Relaxed structures from a DFT study of interstitial H in amorphous In-Al oxide (In:Al = 2:1)

They can include metastable forms and reference structures, such as a clean host or a free molecule. Learned potentials proposed many of the starting structures, and made any amorphous part.

A periodic cell (Al20HIn40O90, charge -1), relaxed in r2SCAN:
151
Lattice="12.3794 0 0 0 12.3794 0 0 0 12.3794" pbc="T T T"
O 7.422 5.125 0.061
O 9.99 10.246 0.099
O 1.044 2.265 0.254
O 4.032 5.404 0.281
In 8.004 9.663 0.28
In 5.593 4.015 0.396
O 8.726 7.703 0.39
In 10.899 8.383 0.378
Al 6.391 12.368 0.393
In 2.337 4.023 0.465
In 11.142 5.169 0.571
O 4.685 12.329 0.584
O 6.024 7.565 0.877
H 2.569 7.191 1.221
In 1.925 8.836 1.334
O 7.689 0.046 1.535
In 9.629 1.046 1.659
O 11.325 3.348 1.666
O 11.67 0.563 1.772
In 3.969 1.535 1.787
O 5.864 2.495 1.801
In 7.789 6.356 1.771
O 2.202 0.152 1.985
O 3.821 9.953 1.987
O 0.12 9.785 2.127
O 9.628 5.399 2.219
O 11.155 7.483 2.303
O 7.247 9.9 2.252
O 8.652 2.821 2.387
O 2.589 3.054 2.438
In 0.618 2.038 2.453
O 6.648 4.846 2.82
In 5.515 8.736 2.765
Al 7.861 11.368 2.942
Al 7.007 3.105 2.958
Al 10.156 3.615 3.022
Al 3.264 11.376 2.964
O 4.591 0.132 3.237
In 11.706 11.406 3.19
O 9.553 11.869 3.22
O 4.327 6.926 3.272
O 7.036 7.332 3.445
O 1.655 8.235 3.449
Al 12.264 8.46 3.442
Al 10.455 6.377 3.62
Al 5.612 5.871 3.9
O 1.804 5.434 3.989
Al 2.689 6.946 3.979
O 10.412 2.162 4.133
O 10.981 4.747 4.107
O 0.582 3.179 4.386
O 11.269 9.65 4.393
O 0.247 0.481 4.537
In 2.809 3.634 4.543
O 2.681 10.878 4.549
O 7.202 11.987 4.452
O 6.854 2.358 4.557
O 4.795 4.391 4.6
O 11.953 6.977 4.577
Al 0.224 5.034 4.704
O 5.41 9.369 4.853
In 5.26 0.939 4.957
O 9.359 6.726 4.996
In 8.843 0.914 5.05
Al 7.79 7.489 5.088
O 8.312 9.217 5.152
O 3.214 1.652 5.334
Al 11.908 1.983 5.318
O 6.301 6.36 5.5
Al 9.942 9.814 5.511
O 3.064 7.278 5.671
In 3.616 9.269 5.876
In 1.831 12.241 5.897
In 6.814 10.501 5.954
O 9.708 11.47 5.987
In 6.135 3.914 6.144
O 10.521 1.467 6.506
O 0.149 5.264 6.5
O 2.777 4.341 6.639
In 11.34 7.132 6.618
O 5.406 11.962 6.575
O 8.136 3.911 6.66
O 0.531 2.209 6.862
O 7.841 1.01 7.037
O 10.494 9.092 7.028
O 5.311 2.228 7.055
Al 5.904 6.912 7.146
O 0.073 11.551 7.076
Al 10.791 12.179 7.146
In 2.115 6.244 7.235
O 7.655 7.407 7.2
O 0.769 7.869 7.26
O 2.642 10.353 7.284
In 3.145 2.495 7.432
Al 6.203 0.798 7.618
In 8.604 5.555 7.715
O 4.787 8.121 7.666
In 9.184 2.43 7.823
O 2.42 0.621 7.863
O 5.871 5.302 7.875
O 7.543 10.244 7.887
In 12.345 3.809 8.088
In 0.639 9.717 8.079
O 10.252 4.167 8.429
O 10.156 6.839 8.401
In 8.926 8.708 8.383
O 10.712 0.118 8.86
In 3.449 11.534 8.923
In 0.512 0.551 8.99
O 5.665 0.26 9.196
O 2.986 6.155 9.208
O 3.687 3.061 9.36
O 12.324 5.48 9.406
In 4.673 4.88 9.545
In 3.875 8.119 9.588
O 1.429 11.055 9.588
O 8.354 2.236 9.681
O 0.226 2.483 9.679
In 6.716 10.693 9.737
O 1.763 8.471 9.805
Al 10.551 5.545 9.865
O 8.552 5.621 9.89
O 4.644 10.114 9.881
O 11.689 9.693 9.981
O 7.901 8.821 10.26
O 8.496 11.673 10.421
In 4.779 1.737 10.617
O 5.418 6.691 10.634
O 6.012 3.664 10.702
In 10.563 11.299 10.679
O 3.248 0.274 10.767
In 0.875 6.726 10.751
Al 0.97 9.733 10.83
Al 8.317 0.955 10.851
In 8.196 3.844 10.95
In 7.474 6.958 11.124
O 12.198 0.202 11.189
O 10.366 4.079 11.239
O 10.924 6.632 11.385
In 11.586 2.272 11.5
O 6.756 1.222 11.608
O 3.763 8.417 11.773
O 6.39 10.733 11.939
O 9.65 1.368 11.958
O 0.489 8.416 12.066
In 4.152 10.489 12.058
In 1.665 0.225 12.229
O 1.984 10.501 12.166
O 3.896 2.696 12.349
Al 4.648 7.022 12.31
O 0.837 5.316 12.366

A periodic cell (Al20HIn40O90, charge -1), relaxed in HSE06:
151
Lattice="12.3794 0 0 0 12.3794 0 0 0 12.3794" pbc="T T T"
O 0.83 5.319 0.016
O 7.42 5.105 0.057
O 9.974 10.202 0.076
O 1.023 2.268 0.242
O 4.022 5.401 0.289
In 7.995 9.648 0.302
In 5.58 4.023 0.361
O 8.697 7.689 0.376
In 10.865 8.349 0.384
Al 6.403 12.358 0.369
In 2.332 4.019 0.461
In 11.133 5.119 0.564
O 4.698 12.321 0.558
O 6.014 7.553 0.89
H 2.615 7.269 1.175
In 1.907 8.874 1.364
O 7.687 0.058 1.526
In 9.624 1.065 1.665
O 11.311 3.345 1.695
O 11.657 0.588 1.823
In 3.979 1.539 1.76
O 5.855 2.537 1.781
In 7.781 6.339 1.768
O 2.224 0.162 1.958
O 3.829 9.966 1.998
O 9.644 5.415 2.203
O 0.153 9.833 2.185
O 11.121 7.54 2.329
O 7.236 9.92 2.251
In 0.608 2.07 2.434
O 8.651 2.824 2.414
O 2.584 3.05 2.426
O 6.659 4.858 2.85
In 5.508 8.735 2.765
Al 7.855 11.388 2.936
Al 6.995 3.117 2.957
Al 3.273 11.395 2.961
Al 10.153 3.619 3.051
O 4.59 0.163 3.225
In 11.697 11.428 3.223
O 9.545 11.89 3.217
O 4.317 6.935 3.283
O 7.034 7.346 3.421
O 1.634 8.211 3.439
Al 12.25 8.483 3.458
Al 10.452 6.396 3.621
Al 5.604 5.882 3.905
O 1.8 5.435 4.011
Al 2.681 6.947 3.989
O 10.979 4.766 4.11
O 10.39 2.18 4.186
O 0.572 3.177 4.37
O 11.256 9.669 4.406
O 6.805 2.374 4.547
In 2.803 3.637 4.541
O 7.217 11.996 4.455
O 0.231 0.473 4.577
O 4.782 4.42 4.619
O 11.938 6.993 4.594
O 2.698 10.906 4.554
Al 0.218 5.035 4.718
O 5.401 9.391 4.844
In 5.247 0.951 4.95
O 9.339 6.728 4.974
In 8.867 0.883 5.067
Al 7.782 7.494 5.06
O 8.297 9.22 5.16
O 3.212 1.663 5.333
Al 11.906 1.988 5.331
O 6.297 6.402 5.486
Al 9.93 9.803 5.521
O 3.044 7.307 5.673
In 3.631 9.278 5.881
In 6.805 10.507 5.943
In 1.828 12.246 5.897
O 9.724 11.461 6.003
In 6.135 3.906 6.129
O 10.525 1.45 6.538
O 0.145 5.272 6.512
O 5.414 11.977 6.548
O 2.749 4.324 6.631
In 11.359 7.14 6.638
O 8.125 3.918 6.673
O 0.523 2.237 6.854
O 7.838 1.024 7.025
O 5.31 2.233 7.047
O 10.464 9.067 7.03
Al 5.909 6.913 7.14
O 0.097 11.527 7.088
In 2.13 6.238 7.222
O 7.657 7.383 7.214
Al 10.818 12.163 7.156
O 0.775 7.861 7.301
O 2.667 10.343 7.297
In 3.149 2.492 7.423
Al 6.199 0.802 7.601
In 8.616 5.554 7.709
O 4.806 8.129 7.669
In 9.173 2.437 7.81
O 5.867 5.296 7.841
O 2.415 0.619 7.855
O 7.521 10.239 7.875
In 12.339 3.804 8.093
In 0.678 9.71 8.098
O 10.254 4.155 8.427
O 10.16 6.82 8.396
In 8.895 8.695 8.361
O 10.752 0.067 8.872
In 3.456 11.543 8.928
In 0.525 0.518 9.004
O 3.049 6.162 9.14
O 5.661 0.264 9.177
O 3.707 3.063 9.337
O 12.325 5.455 9.44
In 4.689 4.875 9.509
In 3.884 8.115 9.582
O 1.458 11.034 9.596
O 8.397 2.229 9.688
O 0.211 2.446 9.66
In 6.724 10.691 9.729
Al 10.546 5.52 9.858
O 8.556 5.608 9.888
O 1.766 8.428 9.858
O 4.651 10.131 9.876
O 11.721 9.688 9.978
O 7.893 8.797 10.229
O 8.513 11.665 10.405
In 4.776 1.74 10.6
O 5.433 6.652 10.643
O 3.229 0.309 10.748
O 6.014 3.655 10.685
In 10.574 11.264 10.677
Al 8.336 0.942 10.847
In 0.805 6.74 10.796
Al 0.981 9.721 10.847
In 8.189 3.838 10.936
In 7.472 6.947 11.11
O 12.208 0.171 11.205
O 10.363 4.051 11.241
O 10.921 6.605 11.401
In 11.582 2.236 11.467
O 6.766 1.208 11.584
O 3.825 8.422 11.734
O 6.412 10.722 11.929
O 9.663 1.348 11.966
O 0.453 8.438 12.101
In 4.17 10.469 12.063
In 1.68 0.223 12.223
O 2.007 10.495 12.167
O 3.887 2.699 12.332
Al 4.651 7.013 12.309

A periodic cell (Al20HIn40O90, charge -1), relaxed in r2SCAN:
151
Lattice="12.3794 0 0 0 12.3794 0 0 0 12.3794" pbc="T T T"
O 7.369 5.139 0.05
O 0.968 5.394 0.112
O 9.922 10.213 0.102
O 1.042 2.285 0.272
In 7.919 9.562 0.3
Al 6.34 0.043 0.375
In 5.599 4.017 0.354
O 4.069 5.445 0.368
O 8.748 7.644 0.392
In 10.84 8.345 0.365
In 2.384 4.01 0.507
O 4.602 12.362 0.472
In 11.268 5.041 0.584
O 6.05 7.808 0.606
In 1.885 9.042 1.313
O 7.589 0.152 1.576
In 9.597 1.056 1.644
O 11.628 0.56 1.804
In 4 1.534 1.8
O 5.865 2.54 1.803
O 11.395 3.296 1.768
In 7.954 6.252 1.761
O 2.195 0.192 2.064
O 9.801 5.344 2.144
O 3.767 10.027 2.083
O 11.114 7.612 2.321
O 0.24 9.932 2.312
O 7.214 9.958 2.262
O 8.688 2.834 2.417
O 2.622 3.038 2.448
In 0.637 1.991 2.493
In 5.452 8.79 2.656
O 6.767 4.856 2.855
Al 7.795 11.438 2.944
Al 7.03 3.103 2.969
Al 10.196 3.61 3.079
O 4.323 6.914 3.146
O 1.619 7.982 3.07
Al 3.232 11.429 3.075
O 4.628 0.114 3.227
O 6.912 7.377 3.172
O 9.49 11.923 3.227
In 11.606 11.447 3.264
Al 12.27 8.484 3.434
Al 10.531 6.395 3.545
Al 5.654 5.913 3.83
Al 2.713 6.912 3.88
O 1.84 5.407 3.989
O 10.975 4.772 4.19
O 10.382 2.207 4.255
O 0.59 3.182 4.406
O 11.273 9.65 4.443
O 0.195 0.547 4.529
O 6.835 2.327 4.546
In 2.876 3.637 4.518
O 4.861 4.452 4.546
O 9.11 6.654 4.517
O 7.197 11.989 4.507
O 11.987 6.993 4.567
Al 0.26 5.024 4.718
Al 7.711 7.614 4.728
O 2.712 10.907 4.696
O 5.458 9.414 4.752
In 5.282 0.896 4.974
In 8.837 0.93 5.109
O 8.347 9.206 5.168
O 3.229 1.638 5.275
Al 11.896 2.038 5.376
O 6.38 6.548 5.391
O 2.989 7.402 5.538
Al 9.975 9.812 5.593
In 1.777 0.029 5.835
In 3.77 9.283 5.929
In 6.829 10.472 5.972
O 9.752 11.499 5.998
In 6.118 3.874 6.135
O 8.161 3.934 6.497
O 0.35 5.2 6.511
O 10.571 1.496 6.627
O 2.973 4.302 6.56
O 5.401 11.906 6.591
In 9.239 5.641 6.736
In 11.42 7.115 6.735
O 0.629 2.211 6.886
O 5.297 2.169 7.047
O 0.147 11.517 7.019
O 7.834 1.036 7.081
In 2.198 6.192 7.063
Al 6.132 6.848 7.125
O 10.497 9.138 7.13
Al 10.853 12.174 7.179
O 0.826 7.85 7.326
In 3.109 2.46 7.422
O 7.836 7.191 7.391
O 5.033 8.135 7.514
Al 6.189 0.751 7.633
O 5.737 5.253 7.717
O 2.905 9.89 7.683
O 2.487 0.5 7.794
In 9.133 2.569 7.796
O 7.496 10.21 7.915
In 12.337 3.828 8.149
In 0.655 9.713 8.076
O 10.264 4.266 8.402
In 8.846 8.663 8.434
O 10.845 12.368 8.902
O 3.013 6.217 8.999
In 3.489 11.502 9.012
In 0.603 0.525 9.053
O 5.599 0.197 9.207
O 10.422 7.403 9.173
In 3.783 8.212 9.201
O 3.64 3.112 9.323
In 4.641 4.934 9.438
O 12.302 5.485 9.487
H 11 8.091 9.585
O 1.43 11.002 9.579
O 8.379 2.268 9.677
O 0.238 2.453 9.686
In 6.699 10.671 9.793
Al 10.511 5.646 9.965
O 8.648 5.745 9.995
O 1.813 8.418 9.975
O 11.714 9.629 10.06
O 4.606 10.002 10.072
O 7.812 8.878 10.357
O 8.481 11.706 10.366
O 3.072 0.487 10.606
In 4.737 1.791 10.572
O 5.98 3.735 10.63
O 5.246 6.809 10.562
In 10.547 11.277 10.723
Al 8.302 0.978 10.833
In 8.185 3.944 10.841
In 0.88 6.729 10.837
Al 0.992 9.742 10.873
In 7.374 6.978 11.104
O 12.231 0.157 11.235
O 10.389 4.034 11.273
In 11.576 2.209 11.485
O 6.725 1.26 11.572
O 11.065 6.576 11.553
O 9.657 1.291 11.945
O 6.377 10.777 11.992
O 2.046 10.592 12.133
In 1.725 0.289 12.24
O 0.488 8.493 12.187
In 4.213 10.339 12.193
O 3.914 2.703 12.344
Al 4.62 7.053 12.268
O 3.44 8.312 12.37

A periodic cell (Al20HIn40O90, charge -1), relaxed in HSE06:
151
Lattice="12.3794 0 0 0 12.3794 0 0 0 12.3794" pbc="T T T"
O 3.447 8.327 0.011
O 7.367 5.13 0.066
O 0.969 5.372 0.099
O 9.909 10.171 0.064
O 1.033 2.279 0.261
In 5.588 4.031 0.335
In 7.906 9.543 0.308
Al 6.355 0.026 0.361
O 4.065 5.45 0.374
O 8.731 7.633 0.405
In 10.825 8.324 0.368
In 2.384 4.002 0.509
O 4.626 12.344 0.491
In 11.278 5.012 0.581
O 6.043 7.829 0.59
In 1.884 9.056 1.316
O 7.593 0.159 1.569
In 9.598 1.068 1.652
O 11.621 0.573 1.84
In 4.014 1.537 1.782
O 5.858 2.581 1.797
O 11.406 3.3 1.79
In 7.971 6.23 1.775
O 2.205 0.206 2.042
O 9.827 5.349 2.136
O 3.766 10.035 2.094
O 11.118 7.633 2.32
O 7.203 9.973 2.256
O 8.697 2.838 2.431
O 2.625 3.032 2.442
O 0.281 9.959 2.359
In 0.64 1.998 2.482
In 5.443 8.798 2.662
O 6.789 4.865 2.89
Al 7.796 11.448 2.938
Al 7.031 3.112 2.969
O 1.611 7.961 3.042
Al 10.207 3.611 3.095
O 6.904 7.384 3.146
Al 3.23 11.444 3.072
O 4.611 0.144 3.234
O 4.322 6.923 3.164
O 9.49 11.929 3.217
In 11.604 11.454 3.282
Al 12.273 8.495 3.432
Al 10.548 6.405 3.538
Al 5.655 5.921 3.837
Al 2.702 6.912 3.877
O 1.842 5.4 3.999
O 10.984 4.784 4.191
O 10.368 2.216 4.284
O 0.587 3.17 4.398
O 11.253 9.654 4.434
O 6.813 2.333 4.539
In 2.882 3.638 4.518
O 9.114 6.675 4.477
O 7.212 11.993 4.506
O 0.184 0.536 4.557
O 4.86 4.47 4.564
O 11.99 7.008 4.565
Al 0.265 5.006 4.728
Al 7.716 7.621 4.692
O 2.716 10.932 4.7
O 5.438 9.433 4.752
In 5.279 0.906 4.972
In 8.85 0.912 5.122
O 8.328 9.208 5.163
O 3.229 1.648 5.288
Al 11.89 2.035 5.384
O 6.392 6.579 5.38
O 2.952 7.422 5.532
Al 9.96 9.802 5.588
In 1.777 0.039 5.838
In 3.76 9.282 5.926
In 6.819 10.472 5.964
O 9.76 11.491 5.997
In 6.133 3.866 6.123
O 8.162 3.944 6.515
O 0.348 5.202 6.515
O 10.556 1.481 6.639
O 2.939 4.288 6.555
O 5.414 11.92 6.57
In 11.414 7.119 6.709
In 9.239 5.646 6.755
O 0.598 2.226 6.89
O 5.304 2.174 7.037
In 2.191 6.191 7.049
O 0.159 11.502 7.026
O 7.833 1.048 7.078
Al 6.127 6.848 7.112
O 10.458 9.114 7.117
Al 10.865 12.161 7.173
O 0.805 7.847 7.344
In 3.128 2.461 7.419
O 7.823 7.157 7.428
O 5.025 8.13 7.5
Al 6.191 0.753 7.622
O 5.726 5.25 7.685
O 2.916 9.893 7.685
O 2.479 0.512 7.801
In 9.127 2.571 7.799
O 7.476 10.195 7.907
In 0.675 9.709 8.084
In 12.321 3.831 8.155
O 10.259 4.26 8.413
In 8.824 8.645 8.425
O 3.053 6.226 8.948
O 10.863 12.336 8.896
In 0.592 0.511 9.042
In 3.487 11.507 9.019
O 5.597 0.194 9.19
O 10.399 7.414 9.2
In 3.788 8.215 9.189
O 3.674 3.111 9.309
In 4.657 4.937 9.415
O 12.296 5.482 9.503
H 10.986 8.102 9.586
O 1.443 11 9.581
O 8.405 2.274 9.693
O 0.225 2.432 9.671
In 6.71 10.669 9.788
O 8.65 5.742 10.032
Al 10.507 5.654 9.972
O 1.829 8.393 10.002
O 11.739 9.624 10.039
O 4.605 10.005 10.068
O 7.796 8.863 10.345
O 8.496 11.707 10.356
O 3.104 0.475 10.627
In 4.746 1.794 10.566
O 5.988 3.741 10.63
O 5.246 6.792 10.569
In 10.555 11.249 10.71
Al 8.315 0.973 10.836
In 8.192 3.944 10.854
In 0.847 6.735 10.857
Al 1.004 9.733 10.874
In 7.366 6.976 11.119
O 12.226 0.144 11.236
O 10.395 4.016 11.29
In 11.574 2.192 11.463
O 6.726 1.243 11.556
O 11.068 6.564 11.572
O 9.66 1.292 11.958
O 6.388 10.767 11.978
O 2.05 10.593 12.132
In 1.723 0.286 12.228
O 0.474 8.507 12.197
In 4.215 10.34 12.188
O 3.914 2.707 12.335
Al 4.616 7.059 12.269

A periodic cell (Al20In40O90), relaxed in r2SCAN:
150
Lattice="12.3794 0 0 0 12.3794 0 0 0 12.3794" pbc="T T T"
O 7.392 5.159 0.049
O 0.877 5.408 0.1
O 9.988 10.269 0.135
O 1.033 2.298 0.272
In 10.85 8.37 0.312
In 8.008 9.664 0.335
Al 6.345 0.022 0.385
In 5.58 4.037 0.425
O 4.021 5.44 0.398
O 8.736 7.703 0.355
In 2.335 4.035 0.509
O 4.614 12.346 0.481
In 11.163 5.154 0.576
O 6.064 7.63 0.826
In 1.929 9.033 1.31
O 7.629 0.086 1.55
In 9.596 1.07 1.643
O 11.319 3.346 1.674
O 11.63 0.588 1.786
In 3.967 1.531 1.796
O 5.864 2.482 1.798
In 7.817 6.365 1.752
O 2.197 0.174 2.05
O 3.814 10.001 2.118
O 9.661 5.438 2.194
O 11.125 7.591 2.287
O 0.273 9.929 2.285
O 7.252 9.925 2.286
O 8.657 2.852 2.372
In 0.604 2.041 2.467
O 2.593 3.049 2.455
O 6.658 4.841 2.783
In 5.549 8.74 2.792
Al 7.012 3.098 2.952
Al 10.156 3.645 3.027
Al 7.822 11.416 2.96
O 1.65 7.967 3.054
Al 3.241 11.415 3.078
O 4.608 0.137 3.243
O 4.372 6.911 3.242
In 11.638 11.45 3.229
O 9.51 11.933 3.235
O 7.088 7.336 3.43
Al 12.296 8.485 3.391
Al 10.514 6.432 3.581
Al 5.656 5.853 3.891
Al 2.729 6.923 3.923
O 1.864 5.412 4.028
O 11.022 4.797 4.057
O 10.368 2.24 4.199
O 0.58 3.191 4.387
O 11.273 9.642 4.388
O 0.186 0.547 4.512
In 2.847 3.62 4.545
O 12.043 7.01 4.543
O 7.194 11.999 4.495
O 6.87 2.356 4.557
O 4.835 4.397 4.622
Al 0.255 5.034 4.68
O 2.689 10.931 4.707
O 5.429 9.419 4.822
In 5.298 0.909 4.976
O 9.456 6.777 4.984
In 8.849 0.922 5.085
Al 7.862 7.487 5.075
O 8.335 9.227 5.161
O 3.243 1.657 5.322
Al 11.871 2.041 5.325
O 6.383 6.335 5.469
Al 9.966 9.815 5.524
O 2.952 7.423 5.587
In 1.76 0.066 5.85
In 3.707 9.331 5.94
In 6.841 10.482 5.984
O 9.762 11.482 5.983
In 6.181 3.873 6.15
O 10.556 1.465 6.549
O 0.133 5.247 6.48
O 2.781 4.31 6.62
In 11.319 7.131 6.575
O 5.4 11.918 6.592
O 8.185 3.886 6.654
O 0.585 2.181 6.843
O 0.152 11.503 7.04
O 7.836 0.983 7.072
O 5.327 2.194 7.07
In 2.088 6.229 7.106
Al 6.031 6.886 7.11
O 10.519 9.105 7.05
Al 10.87 12.161 7.145
O 7.762 7.386 7.157
O 0.724 7.823 7.342
In 3.166 2.472 7.449
O 4.983 8.167 7.528
Al 6.193 0.746 7.649
In 8.629 5.52 7.747
O 2.871 9.898 7.718
O 2.478 0.531 7.818
In 9.195 2.408 7.844
O 5.989 5.303 7.886
O 7.55 10.229 7.921
In 12.377 3.797 8.091
In 0.628 9.685 8.11
O 10.193 6.816 8.409
In 8.955 8.694 8.4
O 10.276 4.147 8.455
O 10.796 0.053 8.865
O 3.085 6.241 8.977
In 3.474 11.519 9.037
In 0.588 0.533 9.055
O 5.601 0.189 9.221
In 3.755 8.247 9.226
O 3.696 3.142 9.336
In 4.687 4.962 9.505
O 12.368 5.429 9.46
O 1.411 11.016 9.597
O 8.329 2.252 9.688
O 0.22 2.464 9.675
In 6.713 10.643 9.781
Al 10.578 5.528 9.859
O 8.551 5.648 9.91
O 1.776 8.422 9.961
O 11.683 9.656 10.067
O 4.613 10.011 10.084
O 7.904 8.817 10.264
O 8.485 11.68 10.419
O 3.069 0.503 10.63
In 4.741 1.798 10.613
O 5.293 6.825 10.648
O 5.982 3.729 10.711
In 10.562 11.308 10.703
Al 8.29 0.961 10.848
In 0.821 6.747 10.813
Al 0.969 9.749 10.879
In 8.18 3.868 10.952
In 7.397 6.981 11.119
O 12.212 0.197 11.228
O 10.366 4.085 11.253
O 10.98 6.633 11.374
In 11.577 2.259 11.502
O 6.721 1.241 11.587
O 9.634 1.365 11.944
O 6.396 10.733 11.994
O 2.042 10.582 12.134
In 1.704 0.282 12.248
O 0.496 8.473 12.19
In 4.218 10.347 12.221
Al 4.635 7.031 12.346
O 3.891 2.724 12.368
O 3.491 8.323 12.362
